PtCoOSe [R3m]
functional: PET-MAD-S 1.6 (machine-learned potential)
bulk modulus K: 173 GPa

In2PAs [Ama2]
functional: HSE06@PBE
computed bandgap energy: 0.8 eV